| Compound | Symmetry | System | Method | Remark | Result | experiment |
|---|---|---|---|---|---|---|
| Al3 Co1 Cu2 | P3m1 | - | AM05 | - | density of states within about 0.4 eV of the Fermi level 0.503 states/eV per atom; spin polarisation near the Fermi level -15.14 %; largest spin moment on one atom 0.616 μB | - |
| Al1 As3 B2 | I$\bar{4}$m2 | (100) facet, 3.5 Å thick film | HSE12s | - | ionization potential 5.19 eV | - |
| RhCo2Al4 | R-3m | - | PET-OMat-S (machine-learned potential) | - | lowest optical phonon at the zone centre (negative if imaginary) 154.3 cm⁻¹ | - |
| CaNi2Zn3 | P6/mmm | Sn substituting for Zn (site 1 of 2), 5.56% Sn | DFT (PBEsol) | - | density of states within about 0.4 eV of the Fermi level 0.479 states/eV per atom | - |
| FeCl4 | Cmmm | - | r2SCAN+rVV10 | - | lattice constant a 7.572 Å; lattice constant b 8.574 Å; lattice constant c 3.470 Å | - |
| Co1 Ni4 Pd1 | C2/m | - | DFT (PBEsol) | - | theoretical band gap 0.00 eV | - |
| Ag5 Sr1 | F$\bar{4}$3m | neutral silver vacancy (16-fold site), 24-atom supercell | r2SCAN meta-GGA | - | mean outward shift of the defect site's first shell of neighbours 0.015 Å; largest shift of a host atom 0.076 Å | - |
| C3 Hf2 O1 Zr2 | R$\bar{3}$m | neutral hafnium vacancy, 32-atom supercell | HISS | - | density of states within about 0.4 eV of the Fermi level 0.131 states/eV per atom | - |
| Sr3Pd7Si2 | C2/m | neutral Pd vacancy (6-fold site), 36-atom cell | DFT (PBEsol) | - | density of states within about 0.4 eV of the Fermi level 0.430 states/eV per atom | - |
| Ag1 Li1 Mn2 Se6 Ti1 | P312 | - | WC | doubtful: it includes the strain energy of another functional's geometry | energy of mixing from Ag2Mn2TiSe6 and Li2Mn2TiSe6 in the P-31m structure -5.229 meV/atom | - |
| Au1 Fe1 Pd3 | C2/c | (001) facet, 6.7 Å thick film | DFT (PBEsol) | - | net moment 0.83 μB per atom | - |
| Mg2SiO4 | Fddd | (010) surface, 4.7 Å film | r2SCAN+D3(BJ) | - | theoretical band gap 4.27 eV | bulk Mg2SiO4 (forsterite, Pnma): band gap 8.8 eV (298 K, approximate value) |
| Cs2MnCl6 | Fm-3m | (110) surface, 14.3 Å film | DFT (PBEsol) | - | electron affinity 5.36 eV | - |
| Ag2 Sb1 Sc1 | P4/mmm | neutral antimony vacancy, 32-atom supercell, referenced to the pure elements | rev-vdW-DF2 | doubtful: it includes the strain energy of another functional's geometry | defect formation energy 2.32 eV | - |
| Ca1 Ga2 Ru1 | Pnma | (010) facet, 10.2 Å thick film | HSE06 hybrid DFT | doubtful: it includes the strain energy of another functional's geometry | surface energy 1.11 J/m² | - |
| Co1 Cu4 Ni1 | Cm | (010) facet, 6.1 Å thick film | r2SCAN meta-GGA | - | density of states within about 0.2 eV of the Fermi level 0.485 states/eV per atom; spin polarisation near the Fermi level -36.16 %; largest spin moment on one atom 2.090 μB | - |
| Cu1 In1 Se3 Sr1 | P2$_{1}$/m | - | HSE06 hybrid DFT | - | theoretical widest gap near the Fermi level 1.096 eV; theoretical gap between filled and empty levels 1.096 eV | - |
| Mo1 S4 Sn3 Te4 | Cm | neutral molybdenum-on-tin antisite (3-fold site), 24-atom supercell, referenced to the pure elements | HSE06 hybrid DFT | doubtful: it includes the strain energy of another functional's geometry | defect formation energy -0.65 eV | - |
| BaGa2Al4 | Cmmm | - | DFT (PBEsol) | - | shear modulus (Hill average) 28.94 GPa; Young's modulus (Hill average) 73.66 GPa; Poisson's ratio (Hill average) 0.273; longitudinal speed of sound in a polycrystal 4.576 km/s; transverse speed of sound in a polycrystal 2.558 km/s; elastic Debye temperature 309.1 K | - |
| Br1 Cl2 O1 Ta1 | C2/m | tellurium substitutional on chlorine (2-fold site), substituted fraction x = 1/12 | PBEsol+SOC | - | net spin moment of the cell 0.938 μB; largest spin moment on one atom 0.421 μB; largest orbital moment on one atom, in size 0.014 μB | - |
| In4 Pt1 Sr1 | P2$_{1}$/m | neutral interstitial indium, 24-atom supercell, referenced to the pure elements | DFT (PBEsol) | doubtful | defect formation energy 1.62 eV | - |
| Ba1 Mg1 S4 Si1 | P2$_{1}$/m | neutral interstitial sulfur, 28-atom supercell | rVV10 | - | theoretical widest gap near the Fermi level 2.835 eV; theoretical gap between filled and empty levels 2.835 eV | - |
| Ag1 Li1 Ni4 Zr4 | P4/m | - | DFT-LDA | doubtful: it includes the strain energy of another functional's geometry | energy of mixing from Zr2Ni2Ag and Zr2Ni2Li in the P4/mbm structure -4.067 meV/atom | - |
| rock-salt CaO | Fm$\bar{3}$m | silver substitutional on calcium, substituted fraction x = 1/27 | HSE06 hybrid DFT | doubtful: it includes the strain energy of another functional's geometry | substitution energy 6.78 eV | - |
| double perovskite Ca$_{2}$FeReO$_{6}$ | - | - | DFT (PBEsol) | doubtful | shortest distance between two atoms 1.924 Å | - |
| Mg3Y3PdCu2 | P-62m | (10-10) surface, 19.2 Å film | DFT (PBEsol) | - | work function 3.21 eV | - |
| BaCo2N2 | I4/mcm | B substituting for N, 1 in 12 | SOGGA11 | - | density of states within about 0.4 eV of the Fermi level 0.405 states/eV per atom | - |
| pyrite-type PtN$_{2}$ | - | nickel substitutional on platinum, substituted fraction x = 1/16 | PET-OMat-S (machine-learned potential) | - | substitution energy 0.07 eV | - |
| Sc4 Zn1 | I4/mmm | (101) facet, 6.4 Å thick film | rev-vdW-DF2 | - | theoretical band gap 0.00 eV | - |
| Ba1 P1 Pd1 | P$\bar{6}$m2 | neutral barium-on-palladium antisite, 24-atom supercell | rev-vdW-DF2 | doubtful | density of states within about 0.4 eV of the Fermi level 0.380 states/eV per atom | - |
| Mg1 Sr5 Zn2 | Fmmm | neutral zinc-on-magnesium antisite, 32-atom supercell | HSE06 hybrid DFT | - | density of states within about 0.4 eV of the Fermi level 0.940 states/eV per atom | - |
| Al1 As5 Ga3 In2 P1 | R3 | - | r2SCANh | - | theoretical band gap 1.03 eV | - |